Relaxed structures from a DFT study of a Si vacancy near the interface of SiO2 on the polar faces of 4H-SiC (model 3)

They can include metastable forms and reference structures, such as a clean host or a free molecule. Learned potentials proposed many of the starting structures, and made any amorphous part.

A periodic cell (C91H8O62Si118, charge -4), relaxed in HSE06:
279
Lattice="11.0972 0 0 -0.4268 11.089 0 -0.2774 0.1456 26.3739" pbc="T T T"
C 4.116 4.496 0.606
C 3.275 7.487 0.575
C 8.034 0.795 0.675
C 5.029 1.53 0.703
C 10.13 3.017 0.733
C 7.133 3.771 0.674
C 1.153 5.223 0.746
C 5.51 9.65 0.678
C 0.039 0.057 0.752
C 1.956 2.186 0.752
C 9.297 5.972 0.787
C 6.313 6.714 0.76
C 0.335 8.176 0.792
C 8.517 8.981 0.812
C 2.414 10.415 0.832
Si 9.774 1.27 1.292
Si 6.737 2.033 1.32
Si 3.713 2.754 1.252
Si 8.848 4.248 1.33
Si 5.846 4.986 1.312
Si 2.864 5.744 1.273
Si 5.011 7.944 1.306
Si 4.188 10.889 1.294
Si 0.727 3.501 1.352
Si -0.105 6.459 1.377
Si 8.03 7.207 1.357
Si 2.032 8.661 1.377
Si 10.231 9.448 1.42
Si 7.18 10.186 1.373
Si 1.628 0.547 1.631
C 9.732 1.279 3.198
C 6.728 2.026 3.195
C 3.721 2.764 3.163
C 0.748 3.502 3.23
C 8.855 4.241 3.211
C 5.857 4.983 3.189
C 2.885 5.735 3.172
C -0.097 6.463 3.248
C 8.018 7.219 3.227
C 5.009 7.945 3.19
C 7.169 10.166 3.233
C 4.169 10.891 3.194
C 2.041 8.669 3.253
C 10.179 9.429 3.282
C 1.616 0.547 3.41
Si 8.441 2.513 3.848
Si 5.436 3.259 3.832
Si 2.459 4.006 3.843
Si 7.576 5.478 3.847
Si 4.583 6.219 3.842
Si 6.303 0.3 3.857
Si 3.345 1.052 3.901
Si 0.314 1.797 3.922
Si 10.566 4.74 3.874
Si 1.611 6.948 3.882
Si 9.728 7.699 3.893
Si 6.724 8.435 3.856
Si 3.743 9.172 3.87
Si 8.881 10.655 3.885
Si 0.769 9.89 3.958
C 6.302 0.296 5.732
C 8.44 2.514 5.725
C 5.443 3.259 5.712
C 2.464 4.004 5.726
C 10.576 4.742 5.749
C 7.579 5.479 5.723
C 4.587 6.22 5.72
C 6.724 8.431 5.729
C 3.74 9.176 5.745
C 3.331 1.049 5.768
C 0.324 1.791 5.782
C 1.613 6.955 5.756
C 9.723 7.699 5.765
C 0.762 9.907 5.813
C 8.871 10.65 5.758
Si 1.614 0.559 6.432
Si 9.717 1.288 6.399
Si 6.726 2.025 6.363
Si 3.742 2.777 6.393
Si 0.762 3.517 6.41
Si 8.866 4.247 6.371
Si 5.866 4.987 6.364
Si 2.888 5.724 6.397
Si -0.092 6.467 6.409
Si 8.009 7.203 6.381
Si 5.017 7.941 6.382
Si 2.041 8.675 6.426
Si 10.146 9.419 6.432
Si 7.157 10.151 6.385
Si 4.172 10.896 6.399
C 9.722 1.282 8.247
C 6.725 2.02 8.216
C 3.735 2.774 8.247
C 8.874 4.252 8.223
C 5.863 4.988 8.223
C 8.016 7.207 8.24
C 5.016 7.941 8.241
C 7.157 10.143 8.248
C 1.609 0.561 8.301
C 0.766 3.516 8.27
C 2.884 5.729 8.259
C -0.087 6.477 8.273
C 2.032 8.684 8.284
C 10.147 9.423 8.3
C 4.161 10.892 8.254
Si 7.159 3.756 8.846
Si 8.015 0.786 8.874
Si 5.006 1.536 8.894
Si 10.15 3.007 8.899
Si 4.15 4.49 8.92
Si 9.302 5.98 8.896
Si 6.307 6.715 8.878
Si 3.31 7.452 8.931
Si 8.444 8.918 8.937
Si 5.442 9.664 8.905
Si 2.458 10.406 8.947
Si 10.993 0.065 8.956
Si 2.045 2.293 8.972
Si 1.183 5.236 8.952
Si 0.334 8.196 8.969
C 8.015 0.767 10.718
C 4.999 1.534 10.734
C 10.151 2.997 10.736
C 7.163 3.756 10.684
C 6.317 6.721 10.73
C -0.113 0.071 10.838
C 2.05 2.299 10.845
C 4.142 4.496 10.772
C 1.174 5.242 10.812
C 9.315 5.987 10.753
C 3.304 7.459 10.781
C 8.454 8.906 10.825
C 5.439 9.662 10.769
C 2.449 10.41 10.82
C 0.336 8.21 10.862
Si 6.722 2.016 11.281
Si 8.888 4.242 11.325
Si 5.861 4.984 11.31
Si 8.02 7.153 11.445
Si 5.013 7.924 11.396
Si 7.153 10.146 11.392
Si 4.16 10.914 11.432
Si 1.609 0.583 11.472
Si 9.675 1.312 11.453
Si 0.753 3.523 11.538
Si 2.869 5.721 11.524
Si -0.08 6.465 11.485
Si 2.058 8.688 11.521
Si 10.153 9.443 11.524
Si 3.763 2.797 11.578
C 6.764 1.982 13.07
C 8.883 4.277 13.125
C 5.85 4.993 13.103
C 1.597 0.605 13.325
C 0.59 3.497 13.308
C 2.893 5.861 13.3
C 8.024 7.111 13.348
C 5.051 7.894 13.25
C 7.138 10.115 13.252
C 4.162 10.875 13.319
C 9.613 1.292 13.354
C 3.937 2.704 13.384
C -0.079 6.486 13.364
C 2.056 8.729 13.455
C 10.148 9.465 13.458
Si 6.305 0.342 13.751
Si 8.296 2.665 13.836
Si 5.62 3.272 13.823
Si 4.567 6.123 13.802
Si 6.739 8.355 13.816
Si 3.331 1.132 13.938
Si 0.255 1.853 13.864
Si 10.545 4.73 13.917
Si 7.515 5.25 13.867
Si 3.844 9.146 13.949
Si 1.661 6.929 14.008
Si 9.721 7.673 13.994
Si 0.808 10.011 14.046
Si 8.777 10.674 13.973
C 7.141 3.713 15.071
O 6.426 0.534 15.38
O 4.835 5.971 15.434
O 6.712 8.259 15.448
O 0.028 1.657 15.472
O 10.171 4.891 15.526
H 9.686 7.678 15.474
O 3.228 0.984 15.596
O 4.211 9.102 15.595
O 8.441 10.642 15.617
O 1.652 7.044 15.694
O 0.985 10.187 15.709
H 7.153 3.71 16.154
Si 7.088 11.053 16.412
Si 5.538 8.704 16.459
Si 2.251 0.187 16.596
O 1.139 3.822 16.571
Si 0.474 2.397 16.826
Si 4.684 6.024 17.01
Si 10.693 4.629 17.069
Si 1.798 6.621 17.238
O 6.279 9.914 17.265
O 7.895 1.136 17.447
O 1.346 1.203 17.517
O 3.18 5.839 17.507
O 5.223 7.492 17.491
O 10.303 3.064 17.64
O 5.502 4.836 17.753
O 0.553 5.8 17.794
O 2.725 10.591 17.775
O 9.383 5.431 17.951
O 1.843 7.827 18.37
Si 7.63 1.655 18.91
O 7.058 3.158 19
Si 5.756 4.102 19.146
Si 9.708 6.237 19.288
O 10.523 7.674 19.439
Si 2.603 10.535 19.367
O 4.51 3.18 19.645
O 6.544 0.694 19.677
Si 0.942 8.2 19.655
O 8.999 1.531 19.774
O 1.207 9.81 19.825
O 8.247 6.674 19.916
O 3.868 9.626 19.879
O 3.105 0.925 20.074
O 6.031 5.226 20.282
O 10.438 5.215 20.373
O 5.944 7.88 20.472
Si 3.885 2.173 20.744
Si 6.856 6.556 20.678
Si 4.821 8.931 20.973
O 1.41 7.619 21.133
Si 6.303 0.6 21.272
Si 9.066 1.669 21.359
O 5.056 1.539 21.68
O 5.609 10.154 21.719
O 2.961 3.037 21.76
O 9.458 3.16 21.785
Si 10.376 4.487 21.781
O 10.139 0.652 22.015
O 7.625 1.22 21.985
O 3.872 8.116 22
O 2.833 5.692 22.089
Si 2.516 7.278 22.243
O 7.181 6.385 22.278
O 0.721 4.132 22.412
Si 2.317 4.249 22.597
O 9.665 5.465 22.844
O 8.773 9.634 23.273
Si 8.263 5.984 23.385
Si 9.511 11.064 23.45
O 2.073 7.599 23.82
O -0.12 11.043 24.128
O 2.703 4.194 24.195
O 8.676 7.269 24.263
Si 8.085 8.73 24.422
O 9.032 0.814 24.482
O 7.685 4.962 24.476
O 6.48 8.639 24.535
O 5.252 4.071 24.63
O 7.186 2.449 24.671
O 3.992 9.101 24.684
O 5.962 11.119 24.684
O 4.1 6.387 24.766
Si 3.194 7.72 25.033
Si 3.907 4.806 25.112
Si 7.6 1.003 25.202
Si 6.748 3.884 25.199
Si 5.403 9.682 25.204
Si 0.824 0.402 25.581
O 1.365 1.972 25.723
O 8.573 9.394 25.801
O 1.749 10.565 25.797
H 4.757 1.66 25.98
H 9.89 3.183 26.01
H 0.82 5.359 26.023
H 6.058 6.857 26.041
H 9.047 6.137 26.072
H 0.053 8.334 26.07

A periodic cell (C182H16O124Si237, charge +2), relaxed in HSE06:
559
Lattice="10.6704 11.089 0 -11.524 11.089 0 -0.2774 0.1456 26.3739" pbc="T T T"
C 4.108 4.49 0.619
C 3.27 7.479 0.598
C 3.692 15.585 0.602
C 2.841 18.579 0.592
C -0.972 3.013 0.744
C 5.503 9.64 0.691
C -5.596 9.651 0.686
C -3.495 11.88 0.678
C 7.601 11.875 0.684
C -6.501 12.616 0.717
C 4.599 12.615 0.708
C -1.399 14.103 0.739
C -4.4 14.851 0.691
C 6.711 14.859 0.673
C 0.032 0.055 0.761
C 1.951 2.183 0.764
C 1.147 5.22 0.761
C -1.806 5.97 0.802
C -4.79 6.714 0.768
C 6.305 6.707 0.776
C 0.33 8.173 0.804
C -2.589 8.976 0.824
C 8.508 8.979 0.825
C -8.692 10.414 0.844
C 2.41 10.412 0.843
C -0.392 11.143 0.759
C 1.526 13.272 0.755
C 0.723 16.311 0.753
C -2.233 17.058 0.801
C -0.098 19.263 0.803
Si 3.283 13.842 1.238
Si -2.252 4.245 1.328
Si 2.858 5.738 1.276
Si -6.092 7.946 1.303
Si 5.005 7.938 1.312
Si -6.917 10.887 1.292
Si 4.184 10.885 1.288
Si -1.756 12.354 1.282
Si 9.339 12.353 1.284
Si -4.792 13.115 1.32
Si 6.308 13.12 1.31
Si -7.817 13.839 1.252
Si 0.296 14.587 1.344
Si -2.683 15.332 1.326
Si -5.686 16.068 1.313
Si 5.418 16.072 1.3
Si 2.436 16.832 1.264
Si 0.721 3.498 1.351
Si -0.11 6.458 1.377
Si -3.074 7.206 1.359
Si 2.027 8.659 1.38
Si -0.872 9.447 1.416
Si -3.925 10.184 1.369
Si 7.17 10.181 1.375
Si -0.536 17.546 1.375
Si -3.501 18.293 1.355
Si 1.597 19.75 1.381
Si -1.3 20.536 1.416
Si -9.905 11.634 1.633
Si 1.196 11.634 1.63
C 0.743 3.5 3.244
C -2.247 4.239 3.225
C 2.88 5.731 3.189
C -3.085 7.217 3.243
C -6.092 7.945 3.203
C 5.005 7.941 3.209
C -3.934 10.164 3.244
C 7.162 10.163 3.248
C -6.933 10.89 3.208
C 4.166 10.889 3.205
C -1.797 12.366 3.208
C 9.299 12.366 3.21
C -4.8 13.111 3.21
C 6.298 13.114 3.203
C -7.806 13.851 3.179
C 3.293 13.852 3.169
C 0.318 14.589 3.237
C -2.673 15.327 3.221
C -5.671 16.069 3.204
C 5.429 16.071 3.195
C 2.456 16.822 3.18
C -3.511 18.307 3.24
C -0.102 6.461 3.262
C 2.037 8.667 3.269
C -0.923 9.427 3.294
C -0.527 17.55 3.259
C 1.61 19.758 3.269
C -1.35 20.517 3.294
C -9.914 11.634 3.425
C 1.185 11.633 3.421
Si 2.455 4.003 3.833
Si -3.527 5.477 3.837
Si 4.579 6.217 3.835
Si -4.379 8.435 3.849
Si -5.226 11.387 3.85
Si 5.87 11.389 3.847
Si -3.087 13.599 3.838
Si 8.008 13.6 3.837
Si -6.091 14.345 3.823
Si 5.006 14.347 3.817
Si 2.03 15.093 3.827
Si -3.95 16.565 3.836
Si 4.154 17.308 3.829
Si 0.306 1.794 3.911
Si -0.537 4.738 3.864
Si 1.607 6.946 3.874
Si -1.375 7.698 3.884
Si 6.719 8.434 3.851
Si -7.357 9.172 3.864
Si 3.739 9.171 3.864
Si 0.765 9.887 3.949
Si -2.221 10.654 3.875
Si 8.875 10.653 3.875
Si -8.183 12.138 3.891
Si 2.915 12.14 3.887
Si -0.118 12.884 3.909
Si -0.961 15.827 3.86
Si 1.182 18.035 3.871
Si -1.8 18.787 3.881
Si 0.338 20.977 3.95
C 2.459 4.003 5.741
C -3.524 5.478 5.737
C 4.585 6.219 5.735
C -4.378 8.432 5.746
C 6.72 8.431 5.747
C -5.225 11.385 5.747
C 5.871 11.386 5.745
C -3.087 13.603 5.739
C 8.007 13.603 5.74
C -6.083 14.347 5.726
C 5.014 14.348 5.722
C 2.036 15.093 5.733
C -3.944 16.568 5.733
C 4.159 17.311 5.729
C 0.317 1.79 5.796
C -0.528 4.742 5.762
C 1.609 6.953 5.769
C -1.379 7.696 5.777
C -7.358 9.179 5.763
C 3.738 9.176 5.761
C 0.76 9.902 5.824
C -2.231 10.649 5.77
C 8.867 10.65 5.77
C -8.197 12.137 5.781
C 2.902 12.137 5.776
C -0.106 12.878 5.791
C -0.95 15.832 5.755
C 1.186 18.046 5.766
C -1.803 18.789 5.773
C 0.334 20.996 5.828
Si -2.24 4.246 6.35
Si -4.8 13.113 6.347
Si 6.293 13.112 6.347
Si -5.653 16.076 6.34
Si 5.435 16.077 6.344
Si 0.755 3.517 6.38
Si 2.886 5.724 6.371
Si -0.096 6.467 6.387
Si -3.093 7.204 6.363
Si -6.084 7.941 6.37
Si 5.013 7.939 6.368
Si 2.041 8.672 6.409
Si -0.955 9.417 6.412
Si -3.943 10.151 6.371
Si 7.154 10.152 6.368
Si -6.925 10.897 6.385
Si 4.169 10.896 6.383
Si -9.913 11.647 6.405
Si 1.185 11.643 6.404
Si -1.81 12.375 6.382
Si 9.282 12.374 6.379
Si -7.783 13.864 6.366
Si 3.314 13.865 6.366
Si 0.333 14.606 6.381
Si -2.656 15.335 6.35
Si 2.461 16.814 6.37
Si -0.52 17.557 6.383
Si -3.514 18.293 6.361
Si 1.616 19.764 6.411
Si -1.381 20.508 6.411
C -2.233 4.251 8.238
C -4.801 13.111 8.234
C 6.292 13.108 8.236
C -2.643 15.341 8.234
C -5.649 16.08 8.226
C 5.431 16.081 8.235
C -3.503 18.298 8.246
C 0.756 3.515 8.283
C 2.884 5.725 8.27
C -0.087 6.474 8.288
C -3.085 7.207 8.251
C -6.087 7.943 8.264
C 5.012 7.936 8.261
C -9.059 8.686 8.307
C 2.038 8.673 8.303
C -0.952 9.419 8.307
C -3.942 10.144 8.265
C 7.158 10.146 8.263
C -6.936 10.902 8.275
C 4.162 10.891 8.27
C 1.182 11.641 8.304
C -9.919 11.655 8.313
C -1.805 12.369 8.26
C 9.286 12.371 8.262
C -7.791 13.867 8.256
C 3.307 13.863 8.251
C 0.341 14.604 8.273
C 2.457 16.819 8.264
C -0.511 17.57 8.276
C -1.376 20.518 8.307
Si -4.355 14.845 8.821
Si 6.717 14.845 8.823
Si -0.109 0.066 8.929
Si 2.043 2.293 8.912
Si -0.965 3.004 8.852
Si 4.17 4.496 8.862
Si 1.184 5.238 8.902
Si -1.803 5.985 8.868
Si -4.792 6.719 8.862
Si 6.318 6.72 8.852
Si 3.311 7.441 8.918
Si 0.333 8.2 8.941
Si -2.655 8.919 8.918
Si -5.655 9.667 8.891
Si 5.447 9.661 8.881
Si -8.637 10.414 8.922
Si 2.459 10.398 8.922
Si -0.532 11.147 8.929
Si -3.511 11.874 8.859
Si 7.58 11.875 8.862
Si -6.515 12.634 8.871
Si 4.573 12.625 8.869
Si 1.616 13.371 8.916
Si -1.369 14.093 8.867
Si 3.722 15.581 8.881
Si 0.757 16.331 8.906
Si -2.217 17.073 8.87
Si 2.882 18.532 8.917
Si -0.094 19.289 8.939
Si -3.078 20.01 8.912
C -0.971 2.997 10.746
C -3.954 3.759 10.689
C -4.784 6.727 10.744
C -3.517 11.864 10.733
C 7.58 11.868 10.749
C -1.362 14.079 10.746
C -4.34 14.848 10.684
C -7.341 15.591 10.745
C -5.188 17.818 10.729
C 1.186 5.227 10.841
C -1.782 5.986 10.757
C 3.308 7.423 10.835
C -2.645 8.91 10.835
C -5.667 9.674 10.786
C 5.449 9.654 10.77
C -8.647 10.435 10.831
C 2.458 10.388 10.826
C -0.537 11.149 10.843
C -6.53 12.647 10.764
C 4.563 12.62 10.757
C 1.622 13.37 10.828
C 3.711 15.581 10.776
C 0.753 16.334 10.808
C -2.194 17.081 10.755
C 2.874 18.531 10.826
C -3.063 20.006 10.827
C -0.113 0.086 10.856
C 2.045 2.32 10.867
C 0.342 8.205 10.866
C -0.086 19.311 10.86
Si 0.703 3.512 11.314
Si -2.251 4.26 11.276
Si -5.239 4.999 11.291
Si -4.788 13.124 11.272
Si 6.282 13.115 11.277
Si -2.621 15.34 11.291
Si -5.61 16.088 11.274
Si 2.923 5.684 11.444
Si -0.087 6.482 11.43
Si -3.081 7.168 11.425
Si -6.079 7.937 11.387
Si 5.039 7.922 11.375
Si 7.159 10.142 11.382
Si -3.945 10.15 11.385
Si -6.933 10.928 11.413
Si 4.172 10.886 11.393
Si 1.183 11.64 11.438
Si -9.923 11.675 11.442
Si -1.849 12.383 11.421
Si 9.237 12.389 11.432
Si 0.321 14.605 11.405
Si -3.484 18.256 11.42
Si -9.041 8.707 11.473
Si 2.057 8.674 11.508
Si -0.947 9.436 11.509
Si -7.732 13.919 11.453
Si 3.331 13.869 11.463
Si 2.443 16.799 11.468
Si -0.504 17.573 11.453
Si -1.374 20.532 11.497
C -2.238 4.261 13.102
C -5.263 5.009 13.108
C -4.787 13.109 13.084
C 6.273 13.094 13.09
C -2.577 15.352 13.111
C -5.588 16.104 13.085
O 0.397 3.461 13.165
C 5.055 7.892 13.25
C -0.032 6.435 13.338
C -6.077 7.919 13.263
C -3.962 10.129 13.261
C 7.155 10.129 13.262
C 4.193 10.872 13.281
C -6.937 10.982 13.316
C 1.189 11.654 13.321
C -1.898 12.39 13.349
C 0.299 14.607 13.286
C -3.466 18.218 13.347
C 2.98 5.549 13.388
C -3.069 7.114 13.357
C -9.006 8.756 13.395
C -9.93 11.786 13.358
C 9.185 12.436 13.427
C 3.368 13.872 13.447
C -7.706 14.053 13.442
C 2.436 16.783 13.427
C -0.473 17.593 13.375
C 2.097 8.639 13.467
C -0.935 9.441 13.473
C -1.361 20.578 13.456
Si -0.668 4.791 13.807
Si 4.73 6.152 13.834
Si -4.359 8.373 13.836
Si 6.768 8.363 13.831
Si 5.894 11.426 13.775
Si -5.192 11.458 13.78
Si -0.171 12.881 13.84
Si -3.205 13.759 13.843
Si 0.223 1.853 13.875
Si -3.598 5.293 13.862
Si -6.479 6.169 13.859
Si 2.934 12.107 13.918
Si 7.804 13.771 13.866
Si -5.792 14.447 13.871
Si 5.198 14.409 13.869
Si -0.983 15.857 13.883
Si -3.923 16.377 13.857
C 2.942 4.116 13.984
Si -1.37 7.668 13.998
Si 3.869 9.144 13.971
Si -7.243 9.216 13.964
Si -10.286 9.999 14.009
Si -2.315 10.662 13.995
Si 8.781 10.666 14.004
Si -8.179 12.264 13.975
Si 1.968 15.012 14.037
Si 1.231 18.11 14.023
Si -1.787 18.788 14.001
Si 1.685 6.868 14.061
Si 0.818 9.961 14.073
O 2.245 3.917 14.975
C -3.954 3.765 15.094
C -4.307 14.856 15.086
O -0.79 4.75 15.423
O 4.912 5.942 15.444
O -5.06 11.679 15.392
O 6.055 11.657 15.387
O -0.322 12.966 15.448
O -6.245 5.951 15.464
H -1.358 7.588 15.478
O -4.395 8.258 15.457
O 6.745 8.271 15.453
O 2.997 11.917 15.537
O -1.309 15.927 15.508
H -1.808 18.779 15.482
O 4.256 9.115 15.595
O -6.868 9.19 15.594
O -10.062 10.15 15.647
O -2.635 10.673 15.624
O 8.505 10.73 15.649
O -8.245 12.083 15.605
O 1.657 6.963 15.707
O 1.012 10.23 15.709
O 1.64 14.727 15.665
O 1.362 18.329 15.653
H -3.98 3.761 16.178
H -4.304 14.846 16.17
Si 0.273 2.17 16.287
Si -3.973 11.113 16.449
Si 5.584 8.731 16.485
Si -5.544 8.758 16.483
Si 7.123 11.107 16.464
Si -9.22 11.209 16.549
Si 0.604 13.744 16.514
Si 1.966 11.248 16.588
Si -0.614 4.734 17.036
Si 4.8 6.017 17.05
O -10.371 12.263 17.12
Si -1.001 15.984 17.097
Si 4.27 17.147 17.062
Si 1.85 6.451 17.238
Si 1.43 17.885 17.211
O -0.583 3.096 17.254
O 6.324 9.944 17.268
O -4.79 9.96 17.262
O 1.285 12.534 17.325
O 0.827 5.23 17.477
O 3.281 5.796 17.473
O -5.891 7.543 17.485
O 5.276 7.507 17.487
O -3.587 12.294 17.453
O 7.513 12.283 17.478
O -0.393 14.541 17.503
O 0.155 17.002 17.461
O 2.736 16.997 17.476
O 2.71 10.498 17.791
O -8.461 10.663 17.826
O -5.915 15.924 17.769
O 5.049 15.946 17.784
O -1.677 5.564 17.899
O -2.184 16.574 18.033
O 1.656 7.553 18.395
O 1.386 18.988 18.391
Si -3.883 12.734 18.959
Si 7.167 12.763 18.969
O -4.436 14.247 19.03
O 6.575 14.263 18.973
Si -5.747 15.174 19.196
Si 5.241 15.159 19.183
Si -1.524 6.223 19.414
Si 2.571 10.474 19.403
Si -8.537 10.562 19.449
O -1.009 18.737 19.418
O -0.661 7.598 19.473
Si -1.898 17.363 19.452
O 3.999 14.196 19.567
O -7.02 14.257 19.606
Si 0.871 8.103 19.714
O 1.169 9.702 19.748
O -4.972 11.753 19.66
O 6.107 11.761 19.676
Si 0.482 19.316 19.716
O -9.95 9.842 19.845
O -2.489 12.63 19.768
O 8.556 12.734 19.799
O -3.014 6.563 19.887
O -7.273 9.639 19.885
O 3.835 9.575 19.877
O -3.351 17.794 19.984
O 2.596 11.963 20.062
O -8.477 12.061 20.063
O -0.764 5.077 20.283
O -5.206 5.174 20.338
O -5.515 16.299 20.324
O -1.126 16.282 20.39
O -5.248 7.836 20.48
O 5.862 7.851 20.508
Si 3.378 13.229 20.729
Si -4.379 6.501 20.751
Si -7.65 13.285 20.754
Si -4.743 17.642 20.777
Si -6.328 8.929 21.005
Si 4.766 8.919 21.026
O 1.335 7.562 21.175
O 0.941 18.711 21.152
Si -5.224 11.674 21.271
Si 5.834 11.681 21.286
Si -2.439 12.725 21.376
Si 8.604 12.778 21.412
O -6.478 12.615 21.642
O 4.57 12.612 21.634
O -5.502 10.141 21.705
O 5.567 10.151 21.725
O 2.48 14.136 21.71
O -8.565 14.155 21.748
Si -0.751 4.479 21.794
O -2.053 14.217 21.792
Si -1.166 15.554 21.831
O -1.687 3.174 21.876
O -7.296 8.148 22.019
O 3.782 8.146 22.032
O -1.391 11.683 22.009
O 9.671 11.737 22.012
O -3.902 12.302 21.955
O 7.146 12.328 21.975
O 2.822 5.698 22.101
O 2.373 16.793 22.087
O -3.979 6.34 22.312
Si 2.464 7.264 22.306
O -4.398 17.48 22.349
Si 2.044 18.368 22.291
O 0.709 4.155 22.369
O 0.281 15.24 22.442
Si 2.305 4.256 22.615
Si 1.882 15.34 22.607
O -1.439 5.593 22.716
O -1.915 16.552 22.83
O -2.313 9.583 23.281
O 8.745 9.644 23.286
Si -2.842 5.962 23.391
Si -3.286 17.081 23.44
Si -1.588 11.019 23.46
Si 9.493 11.068 23.466
O 1.597 18.699 23.848
O 2.025 7.581 23.867
O -0.122 11.028 24.133
O -11.231 11.055 24.129
O 2.68 4.184 24.204
O 2.314 15.262 24.182
O -2.496 7.229 24.305
O -2.824 18.369 24.279
O -3.279 4.83 24.431
Si -3.037 8.715 24.437
Si -3.448 19.819 24.439
O -4.644 8.659 24.531
O -2.513 11.866 24.465
O 8.587 11.934 24.475
O -3.855 16.069 24.53
O 6.473 8.594 24.557
O -6.286 15.141 24.641
O 4.878 15.273 24.608
O -7.138 9.12 24.695
O 3.98 9.077 24.697
O -5.169 11.139 24.69
O 5.969 11.069 24.68
O -4.317 13.546 24.671
O 6.648 13.486 24.686
O 4.075 6.373 24.774
O 3.635 17.502 24.764
Si 3.895 4.793 25.12
Si -7.934 7.742 25.051
Si 3.176 7.707 25.06
Si 3.495 15.918 25.103
Si 5.396 9.647 25.212
Si -5.721 9.697 25.203
Si -3.934 12.088 25.197
Si 7.151 12.067 25.206
Si -4.79 14.963 25.214
Si 6.343 14.961 25.188
Si -10.706 11.491 25.582
Si 0.397 11.484 25.58
O 1.362 1.97 25.739
O 0.936 13.054 25.732
O -2.533 9.377 25.814
O 8.556 9.412 25.816
O -9.36 10.557 25.811
O 1.745 10.554 25.811
H -1.212 3.183 26.021
H 0.816 5.357 26.037
H -5.046 6.867 26.047
H -6.774 12.746 25.993
H 4.329 12.741 25.984
H -1.642 14.27 26.016
H 0.387 16.448 26.029
H -2.055 6.135 26.086
H 6.047 6.851 26.056
H 0.051 8.331 26.082
H -2.48 17.225 26.085
H -0.376 19.421 26.081
